First-principles data

crystal; space group; theory; elastic constant (C44) [GPa]; elastic constant (C55) [GPa]; elastic constant (C66) [GPa]
BaSbO(BO3); Pnma; DFT (r2SCAN); 11.2; 30.3; 20.3